Simulation summary

formula & symmetry & case & theory & result \\
\hline
orthorhombic SrInGe & No. 62 & - & PBE+D3(BJ) & enthalpy of formation -0.51 eV atom⁻¹ \\
hexagonal ordered InGa₀.₅Al₀.₅O₃ & No. 187 & -1.6% [0001] uniaxial strain & DFT (PBE) & static dielectric constant ε_0 11.8 \\
orthorhombic Sr₂CaZr₃O₉ & No. 65 & - & SevenNet-0 (machine-learned potential) & enthalpy of formation -3.18 eV atom⁻¹ \\
cotunnite-type CaH₂ & - & biaxially strained by -2.4% in the (010) plane, cell otherwise fixed & HSE06@PBE & calculated band gap 4.13 eV \\